Calculated properties

Formula & Space group & Functional & Result \\
\hline
ordered Ga$_{0.4}$Sc$_{0.6}$N & C2/m, No. 12 & PET-MAD-S 1.6 (machine-learned potential) & isotropic shear modulus μ (Hill approximation) 134.1 GPa; polycrystalline Young's modulus (Hill) 332.1 GPa; polycrystalline Poisson's ratio ν (Hill average) 0.239; longitudinal sound velocity v$_l$ (polycrystalline) 8.505 km s⁻¹; transverse elastic wave velocity in the polycrystal 4.983 km s⁻¹; elastic-constant Debye temperature T$_D$ 749.0 K \\
ZnCd$_5$S$_2$Te$_4$ & P3m1, No. 156 & Stillinger-Weber (force field) & isotropic shear modulus μ (Hill approximation) 24.30 GPa; polycrystalline Young's modulus (Hill) 62.60 GPa; single-crystal elastic constant C11 81.47 GPa; single-crystal elastic constant C12 32.16 GPa; single-crystal elastic constant C13 31.30 GPa; single-crystal elastic constant C33 91.18 GPa \\
W$_3$Nb & Immm, No. 71 & SevenNet-0 (machine-learned potential) & isotropic shear modulus μ (Hill approximation) 51.51 GPa; polycrystalline Young's modulus (Hill) 146.1 GPa; polycrystalline Poisson's ratio ν (Hill average) 0.418; longitudinal sound velocity v$_l$ (polycrystalline) 4.761 km s⁻¹; transverse elastic wave velocity in the polycrystal 1.789 km s⁻¹; elastic-constant Debye temperature T$_D$ 236.8 K \\
Mo$_4$RuNb & P3m1, No. 156 & PET-MAD-S 1.6 (machine-learned potential) & isotropic shear modulus μ (Hill approximation) 78.99 GPa; polycrystalline Young's modulus (Hill) 206.1 GPa; single-crystal elastic constant C11 277.2 GPa; single-crystal elastic constant C12 123.0 GPa; single-crystal elastic constant C13 130.8 GPa; single-crystal elastic constant C33 256.9 GPa \\
Ba2AuSb & Amm2 & PET-OMat-S (machine-learned potential) & isotropic shear modulus μ (Hill approximation) 11.91 GPa; polycrystalline Young's modulus (Hill) 31.14 GPa; energy per atom referenced to the Fm$\bar{3}$m structure 53.64 meV atom⁻¹; polycrystalline Poisson's ratio ν (Hill average) 0.307; longitudinal sound velocity v$_l$ (polycrystalline) 2.570 km s⁻¹; transverse elastic wave velocity in the polycrystal 1.356 km s⁻¹ \\
Pt$_2$Ti$_3$Si & P4/mmm, No. 123 & PET-OMat-S (machine-learned potential) & isotropic shear modulus μ (Hill approximation) 71.44 GPa; polycrystalline Young's modulus (Hill) 187.6 GPa; single-crystal elastic constant C11 296.6 GPa; single-crystal elastic constant C12 85.81 GPa; single-crystal elastic constant C13 117.8 GPa; single-crystal elastic constant C33 265.6 GPa \\
ordered Cd$_{0.2}$Zn$_{0.8}$Se$_{0.4}$Te$_{0.6}$ & R3m, No. 160 & PET-OMat-S (machine-learned potential) & isotropic shear modulus μ (Hill approximation) 19.98 GPa; polycrystalline Young's modulus (Hill) 51.98 GPa; single-crystal elastic constant C11 73.07 GPa; single-crystal elastic constant C12 28.51 GPa; single-crystal elastic constant C13 25.75 GPa; single-crystal elastic constant C33 85.93 GPa \\
Ni$_2$LaZnAs$_2$ & P$\bar{3}$m1, No. 164 & SevenNet-0 (machine-learned potential) & isotropic shear modulus μ (Hill approximation) 19.78 GPa; polycrystalline Young's modulus (Hill) 55.88 GPa; single-crystal elastic constant C11 159.5 GPa; single-crystal elastic constant C12 94.81 GPa; single-crystal elastic constant C13 87.28 GPa; single-crystal elastic constant C33 118.0 GPa \\
La$_3$NOS$_2$ & C2/m, No. 12 & SevenNet-l3i5+D3(BJ) (machine-learned potential) & isotropic shear modulus μ (Hill approximation) 30.83 GPa; polycrystalline Young's modulus (Hill) 79.34 GPa; polycrystalline Poisson's ratio ν (Hill average) 0.287; longitudinal sound velocity v$_l$ (polycrystalline) 4.293 km s⁻¹; transverse elastic wave velocity in the polycrystal 2.348 km s⁻¹; elastic-constant Debye temperature T$_D$ 279.6 K \\
PdSi$_2$ & Pnnm, No. 58 & MACE-MPA-0 (machine-learned potential) & isotropic shear modulus μ (Hill approximation) 39.84 GPa; polycrystalline Young's modulus (Hill) 109.5 GPa; polycrystalline Poisson's ratio ν (Hill average) 0.374; longitudinal sound velocity v$_l$ (polycrystalline) 5.951 km s⁻¹; transverse elastic wave velocity in the polycrystal 2.670 km s⁻¹; elastic-constant Debye temperature T$_D$ 355.1 K \\
ordered AlP$_{0.4}$As$_{0.4}$Sb$_{0.2}$ & Imm2, No. 44 & PET-OMAD-S (machine-learned potential) & isotropic shear modulus μ (Hill approximation) 35.56 GPa; polycrystalline Young's modulus (Hill) 90.95 GPa; polycrystalline Poisson's ratio ν (Hill average) 0.279; Vickers hardness H$_V$ from an empirical formula 5.370 GPa; longitudinal sound velocity v$_l$ (polycrystalline) 5.844 km s⁻¹; transverse elastic wave velocity in the polycrystal 3.237 km s⁻¹ \\
CdFr$_2$Te$_2$ & Ibam, No. 72 & PET-MAD-S 1.6 (machine-learned potential) & isotropic shear modulus μ (Hill approximation) 7.55 GPa; polycrystalline Young's modulus (Hill) 19.17 GPa; polycrystalline Poisson's ratio ν (Hill average) 0.270; longitudinal sound velocity v$_l$ (polycrystalline) 2.064 km s⁻¹; transverse elastic wave velocity in the polycrystal 1.158 km s⁻¹; elastic-constant Debye temperature T$_D$ 105.5 K \\